DFT results

r2SCAN+rVV10 gives a top Pd atom (originally bonded to 4 Cl) carrying 2 NH3 on α-PdCl2 (110) (cell area 1.55 nm²) a Bader charge q of the palladium atom of 0.75 e, a total ligand charge from Bader analysis of 0.49 e, an outward atomic displacement of Pd of 1.17 angstrom, a length of the shortest bond between Pd and a surface atom of 2.31 angstrom and a number of remaining Pd–surface bonds of 2.
r2SCAN gives Pd substituting for Hf (PdHf) in orthorhombic HfO2 (space group Pca21, No. 29) a palladium Bader net charge at a total defect charge of +2 of 1.47 e, a palladium Bader net charge at a total defect charge of +1 of 1.55 e, a palladium Bader net charge at a total defect charge of 0 of 1.50 e, a palladium Bader net charge at a total defect charge of -1 of 1.29 e, a palladium Bader net charge at a total defect charge of -3 of 0.61 e and a palladium Bader net charge at a total defect charge of -4 of 0.10 e.
r2SCAN predicts that Pd substituting for In (PdIn) in c-In2O3 (Wyckoff 8a site, 6-fold coordinated by O, mean neighbour distance 2.18 Å) has a palladium Bader net charge at a total defect charge of +1 of 1.51 e.
r2SCAN gives Pd substituting for Si (PdSi) in beta-Si3N4 (space group P63/m, No. 176) a palladium Bader net charge at a total defect charge of +2 of 1.17 e, a palladium Bader net charge at a total defect charge of +1 of 1.12 e, a palladium Bader net charge at a total defect charge of -3 of 0.28 e and a palladium Bader net charge at a total defect charge of -4 of -0.14 e.